- chromium aluminum carbide (Cr$_5$AlC$_4$) (No. 194): r²SCAN (remark: the magnetic order is undecided) maximum local moment m$_{max}$ 1.93 μ_B, μ_0M_s 0.23 T, magnitude of the spin polarization at the Fermi level 22 %, min(E$_{non}$-FM) − E$_{FM}$ -54 meV per magnetic atom
- iron arsenide (Fe$_3$As) (No. 194): r²SCAN volume per atom 13 Å^3/atom
- HgGa$_6$GeAs$_8$(110) slab (No. 216): r²SCAN VBM depth below vacuum 4.7 eV
- magnesium tantalum oxide (Mg$_3$TaO$_5$) (No. 12): r²SCAN total magnetic moment per atom 0.0 μ_B/atom
- BiP2O6F (C2221): r²SCAN+rVV10 total magnetic moment per atom 0.0 μ_B/atom
- BaMnNi$_2$AlAs$_2$ (No. 139): r²SCAN formation energy from the elements -0.8 eV atom⁻¹
- Ti$_2$Mn$_3$Al intermetallic (No. 12), (110) surface: r²SCAN surface energy σ 1.8 J/m2
- LiBaBiIrO$_6$(001) slab (No. 8): r²SCAN surface energy σ 0.5 J/m2